{"formula": "La12Y11ScO48", "sg": "Cm, #8", "xc": "HSE", "computed E_g^SOC [eV]": 5.44}
{"formula": "Zr3Hf6O", "sg": "Cmc21, #36", "case": "(010) facet", "xc": "r²SCAN", "E_surf [J/m²]": 1.99}
{"formula": "K2NiF4-type Ca2SiO4", "sg": "I4/mmm, #139", "xc": "r2SCAN+rVV10", "E_surf of the energetically most favourable (001) termination [J/m²]": 1.081}
{"formula": "ReGa26As27", "sg": "F-43m", "xc": "r²SCAN", "density [g cm⁻³]": 5.44, "energy relative to the most stable decomposition products [meV/atom]": 44, "cohesive energy of the solid [eV/atom]": 3.34}
{"formula": "AuTlCl4", "sg": "C2/c, #15", "case": "neutral chlorine vacancy, Cl-rich", "xc": "r2SCAN+rVV10", "E_form [eV]": 1.81}
{"formula": "SnPd2Li4", "sg": "P1, #1", "xc": "r2SCAN+rVV10", "mean atomic volume [Å3/atom]": 15.4}
{"formula": "Cu2SrO2", "sg": "I41/amd, #141", "xc": "HSEsol", "heat of formation [eV/atom]": -1.49}
{"formula": "RuMo2Se4", "sg": "P-1", "xc": "r²SCAN", "electronic contribution to the dielectric constant from r2SCAN": 15.59}